- Mo$_{6}$MnFeAl$_{4}$C$_{4}$ [Cm], +2.4% uniaxial strain along [010], other dimensions held: MACE-MPA-0 (machine-learned potential) E$_{strain}$ 6.079 meV per atom, σ (uniaxial, tension positive) 6.306 GPa
- Fe13Ge3 [Pm-3m], +1.5% uniaxial strain along [111]: HSE (remark: doubtful) E$_{strain}$ 0.888 meV per atom, σ (uniaxial, tension positive) 1.174 GPa